DFT results

formula, system, functional, remark, "overall ESR hyperfine broadening from In, Ga and H nuclei (standard deviation σ) [mT]", "standard deviation of the full EPR spectrum due to In, Ga and H hyperfine splittings excluding the largest-contributing nucleus [mT]", effective fraction of the ~170-atom cell over which the spin is delocalised (participation ratio)
low-density amorphous InGaZnO4 (4.75 g/cm³), "O vacancy (charge +1; the missing O was bonded to 1 In and 2 Ga; nearest metals In at 1.7 Å, Ga at 1.8 Å, Ga at 2.3 Å, Ga at 3.2 Å and Ga at 3.6 Å)", LAK on r²SCAN geometries, not checked against measurements; a learned potential made the glass; this form is never the stable one in HSE06, 169.3, 55.6, 0.054